Compound	Symmetry	Theory	Remark	Energy of mixing ΔE_mix (reference states: AuAl and PdAl, both in space group Pnma) [meV/atom]
PdAu3Al4	Cc, no. 9	PET-OMat-S (machine-learned potential)	doubtful: the cell and its end members may not have kept one structure	-10.09